Crystal & Symmetry & Method & Remark & Result \\
\hline
InAlCl6 & C2, no. 5 & PET-MAD-S 1.6+D3(BJ) (machine-learned potential) & - & shear modulus (Hill average) 11.79 GPa; Young's modulus (Hill average) 29.63 GPa; Poisson's ratio (Hill average) 0.257 \\
AuPd2Zn & P4/mmm, no. 123 & GGA-PBEsol & - & shear modulus (Hill average) 39.94 GPa; Young's modulus (Hill average) 111.3 GPa; elastic constant C11 222.0 GPa; elastic constant C12 122.8 GPa; elastic constant C13 173.8 GPa; elastic constant C33 194.4 GPa \\
Eu3Sn2Se2Te3 & R3m, no. 160 & MACE-MPA-0 (machine-learned potential) & - & shear modulus (Hill average) 21.69 GPa; Young's modulus (Hill average) 54.84 GPa; elastic constant C11 65.13 GPa; elastic constant C12 21.63 GPa; elastic constant C13 29.13 GPa; elastic constant C33 58.61 GPa \\
MgAg2SnSSe3 & Cm & MACE-MPA-0 (machine-learned potential) & - & shear modulus (Hill average) 11.40 GPa; Young's modulus (Hill average) 31.33 GPa; Poisson's ratio (Hill average) 0.375; longitudinal speed of sound in a polycrystal 3.455 km/s; transverse speed of sound in a polycrystal 1.547 km/s; elastic Debye temperature 172.4 K \\
BaCaAg2P2 & P-3m1, no. 164 & PET-MAD-S 1.6 (machine-learned potential) & - & shear modulus (Hill average) 35.14 GPa; Young's modulus (Hill average) 87.92 GPa; elastic constant C11 128.3 GPa; elastic constant C12 42.27 GPa; elastic constant C13 32.12 GPa; elastic constant C33 78.33 GPa \\
SrMg6Al2 & P4/mmm, no. 123 & PET-OMat-S (machine-learned potential) & - & shear modulus (Hill average) 17.15 GPa; Young's modulus (Hill average) 44.42 GPa; elastic constant C11 58.54 GPa; elastic constant C12 18.71 GPa; elastic constant C13 32.32 GPa; elastic constant C33 41.22 GPa \\
Ba2VS2Se2 & I4/mmm, no. 139 & PET-OMat-S (machine-learned potential) & - & shear modulus (Hill average) 26.67 GPa; Young's modulus (Hill average) 68.11 GPa; elastic constant C11 92.73 GPa; elastic constant C12 46.31 GPa; elastic constant C13 26.55 GPa; elastic constant C33 79.85 GPa \\
SrTlClBr2 & P21/m & PET-OMAD-S (machine-learned potential) & - & shear modulus (Hill average) 6.38 GPa; Young's modulus (Hill average) 17.10 GPa; highest zone-centre vibration of the computed cell 184.1 cm⁻¹; Poisson's ratio (Hill average) 0.340; longitudinal speed of sound in a polycrystal 2.331 km/s; transverse speed of sound in a polycrystal 1.149 km/s \\
Na2YAgI2Br4 & P1, no. 1 & MACE-MPA-0 (machine-learned potential) & - & shear modulus (Hill average) 4.71 GPa; Young's modulus (Hill average) 12.36 GPa; highest zone-centre vibration of the computed cell 190.2 cm⁻¹; Poisson's ratio (Hill average) 0.312; longitudinal speed of sound in a polycrystal 2.124 km/s; transverse speed of sound in a polycrystal 1.110 km/s \\
RbKO & F-43m, no. 216 & PET-OMat-S (machine-learned potential) & - & shear modulus (Hill average) 11.67 GPa; Young's modulus (Hill average) 30.42 GPa; elastic constant C11 63.82 GPa; elastic constant C12 6.74 GPa; elastic constant C44 5.77 GPa; Poisson's ratio (Hill average) 0.303 \\
Sr2FeAuP2 & P-6m2, no. 187 & PET-OMat-S (machine-learned potential) & not the ground state & shear modulus (Hill average) 33.19 GPa; Young's modulus (Hill average) 81.79 GPa; elastic constant C11 108.0 GPa; elastic constant C12 37.07 GPa; elastic constant C13 21.68 GPa; elastic constant C33 86.93 GPa \\
Na4InI5 & Immm, no. 71 & PET-MAD-S 1.6 (machine-learned potential) & - & shear modulus (Hill average) 8.65 GPa; Young's modulus (Hill average) 22.23 GPa; Poisson's ratio (Hill average) 0.285; longitudinal speed of sound in a polycrystal 2.681 km/s; transverse speed of sound in a polycrystal 1.469 km/s; elastic Debye temperature 149.3 K \\
TlCu2InCl6 & R-3 & vdW-DF-cx & - & shear modulus (Hill average) 2.98 GPa; Young's modulus (Hill average) 8.59 GPa; elastic constant C11 37.13 GPa; elastic constant C12 22.19 GPa; elastic constant C13 22.84 GPa \\
KAgHfF6 & P312, no. 149 & GGA-PBEsol & - & shear modulus (Hill average) 7.72 GPa; Young's modulus (Hill average) 20.72 GPa; elastic constant C11 42.44 GPa; elastic constant C12 29.35 GPa; elastic constant C13 15.79 GPa \\
Pb3HgSeTe3 & Amm2, no. 38 & LDA & - & shear modulus (Hill average) 18.38 GPa; Young's modulus (Hill average) 46.60 GPa; Poisson's ratio (Hill average) 0.268; longitudinal speed of sound in a polycrystal 2.573 km/s; transverse speed of sound in a polycrystal 1.449 km/s; elastic Debye temperature 153.7 K \\
WHfTiO6 & P1 & PET-OMat-S (machine-learned potential) & - & shear modulus (Hill average) 13.27 GPa; Young's modulus (Hill average) 35.21 GPa; highest zone-centre vibration of the computed cell 911.3 cm⁻¹; energy of mixing from WTi2O6 and WHf2O6 in the C2 structure 10.73 meV/atom; Poisson's ratio (Hill average) 0.327; longitudinal speed of sound in a polycrystal 3.382 km/s \\